Calculations on C<sub>18</sub>H<sub>24</sub>MgN<sub>2</sub>O<sub>10</sub> [#2] with r2SCAN+rVV10 yield a CBM effective mass of 10.00 m_0.
Calculations on LaCu<sub>3</sub>Fe<sub>4</sub>O<sub>12</sub> [#204] with r2SCAN+U yield a CBM effective mass of 16.00 m_0.
Calculations on InOsO<sub>4</sub> [#14] with DFT-r2SCAN yield a CBM effective mass of 1.50 m_0.
Calculations on CsSnSb [#186] with r2SCAN+rVV10 yield a CBM effective mass of 0.15 m_0.
Calculations on BiMg<sub>2</sub>FeO<sub>6</sub> [#146] with r2SCAN+U yield a CBM effective mass of 0.54 m_0.
With r2SCAN+rVV10, we obtain for TlLaTeSe [#160] a CBM effective mass of 1.10 m_0.
With DFT-r2SCAN, we obtain for Mg(OH)F [Pnma] a CBM effective mass of 0.49 m_0.
With r2SCAN+rVV10, we obtain for NpI<sub>3</sub>Br [#63] a CBM effective mass of 13.00 m_0.
With r2SCAN+rVV10, we obtain for C<sub>16</sub>H<sub>6</sub>AuCuF<sub>10</sub>N<sub>2</sub> [#1] a CBM effective mass of 1.30 m_0.
With r2SCAN+rVV10, we obtain for RbCdRhCl<sub>6</sub> [#149] a CBM effective mass of 8.00 m_0.
With DFT-r2SCAN, we obtain for AgH3F4 [R-3c] a CBM effective mass of 0.58 m_0.
Calculations on Zn<sub>2</sub>MnTaO<sub>6</sub> [#1] with r2SCAN+U yield a CBM effective mass of 1.20 m_0.
With DFT-r2SCAN, we obtain for zinc titanium nitride [#122] a CBM effective mass of 0.75 m_0.
With DFT-r2SCAN, we obtain for PuTb$_{2}$Ca$_{3}$N$_{6}$ [#12] a CBM effective mass of 3.40 m_0.
Calculations on C6H8N2O2S2 [P21/c] with r2SCAN+rVV10 yield a CBM effective mass of 5.40 m_0.
With r2SCAN+rVV10, we obtain for C<sub>17</sub>H<sub>19</sub>ClO [#2] a CBM effective mass of 6.20 m_0.
Calculations on La<sub>3</sub>ScS<sub>6</sub> [#148] with r2SCAN+rVV10 yield a CBM effective mass of 3.00 m_0.
With DFT-r2SCAN, we obtain for Rb<sub>3</sub>YF<sub>6</sub> [#225] a CBM effective mass of 0.55 m_0.
With r2SCAN+rVV10, we obtain for CH<sub>3</sub>ClN<sub>4</sub>O<sub>4</sub> [#14] a CBM effective mass of 23.00 m_0.
With r2SCAN+U, we obtain for LiMnAlF6 [P-31c] a CBM effective mass of 0.62 m_0.
With r2SCAN+rVV10, we obtain for C<sub>8</sub>H<sub>8</sub>Cl<sub>4</sub>N<sub>4</sub>Pt [#64] a CBM effective mass of 4.20 m_0.
With r2SCAN+rVV10, we obtain for Ba<sub>2</sub>InAsO [#11] a CBM effective mass of 0.36 m_0.
Calculations on Li<sub>3</sub>Mn<sub>2</sub>(HP<sub>2</sub>O<sub>7</sub>)(P<sub>2</sub>O<sub>7</sub>) [#1] with r2SCAN+U yield a CBM effective mass of 0.65 m_0.
With r2SCAN+rVV10, we obtain for C<sub>12</sub>H<sub>9</sub>ClFNO<sub>3</sub> [#2] a CBM effective mass of 2.90 m_0.
With HSE06 + spin-orbit coupling, we obtain for Bi<sub>3</sub>SbTe<sub>6</sub> [#166] a CBM effective mass of 0.18 m_0.
Calculations on MnP<sub>4</sub>O<sub>12</sub> [#15] with r2SCAN+U yield a CBM effective mass of 3.10 m_0.
Calculations on LiMnBr3 [P21/m] with r2SCAN+U+rVV10 yield a CBM effective mass of 2.50 m_0.
Calculations on lithium potassium sulphate [#33] with DFT-r2SCAN yield a CBM effective mass of 0.61 m_0.
Calculations on FrRb<sub>2</sub>Ga<sub>9</sub> [#119] with DFT-r2SCAN yield a CBM effective mass of 0.42 m_0.
With r2SCAN+rVV10, we obtain for NpSnBr<sub>6</sub> [#12] a CBM effective mass of 9.20 m_0.
Calculations on CuSiO<sub>3</sub>·H<sub>2</sub>O [#148] with DFT-r2SCAN yield a CBM effective mass of 41.00 m_0.
With r2SCAN+rVV10, we obtain for CsAg<sub>2</sub>Br<sub>3</sub> [#63] a CBM effective mass of 0.36 m_0.